Calculated properties

* wurtzite zinc oxide, V$_{Zn}$–Ag$_{Zn}$ pair, charge +1, spin 1, about C1 symmetry, nucleus: O with 1 Ag at 1.89 Å and 2 Zn at 1.92 to 1.93 Å, 3.67 Å from the atom with the most spin: DD-PBE0 on HSE06 geometries (remark: the ground state is unsure) isotropic part of the ¹⁷O hyperfine tensor 0.42 MHz, uniaxial hyperfine constant b of the oxygen-17 nucleus (A∥ = a + 2b) 6.18 MHz, ¹⁷O NQCC -10.1 MHz, local spin population from Voronoi analysis -0.013 electrons